According to r2SCAN molecular dynamics, the recoil ejection of Cl from the surface of pristine Cu(110) after an uptake of 16.7 Cl atoms nm⁻² (kick along the outward normal to the Cl atom, which has 2 Cl-Cu bonds to the surface and lies 2.61 Å below the highest atom, 0.72 nm² cell at 0 K) (remark: not checked against measurements) has an estimated final outward KE of ejected Cl following a recoil of 5.866 eV of 0.43 eV and an estimated final outward KE of ejected Cl following a recoil of 6.571 eV of 1.41 eV.
At the r2SCAN molecular dynamics level, the recoil ejection of Cl from the surface of pristine Al(110) after an uptake of 1.1 Cl atoms nm⁻² (kick along the outward normal to the Cl atom, which has 1 Cl-Al bond to the surface and is outermost, 0.90 nm² cell at 0 K) (remark: not checked against measurements) shows an estimated final outward KE of ejected Cl following a recoil of 5.661 eV of 1.15 eV.